First-principles data

ScMgNi intermetallic in Cmcm
functional: r2SCAN meta-GGA
minimum Ni–Ni interatomic distance: 2.44 Å
NN Sc–Ni separation: 2.62 Å
NN Mg–Ni separation: 2.71 Å

RhPtAl in I4mm
functional: r2SCAN meta-GGA
NN Rh–Al separation: 2.52 Å
NN Pt–Al separation: 2.59 Å

Ru4Ir5 in I4/mmm
functional: r2SCAN meta-GGA
minimum Ru–Ru interatomic distance: 2.64 Å
minimum Ir–Ir interatomic distance: 2.68 Å

barium lanthanum copper oxide (Ba4La2Cu6O13) in Fmmm
functional: r2SCAN+U
NN Cu–O separation: 1.82 Å
NN La–O separation: 2.49 Å
NN Ba–O separation: 2.73 Å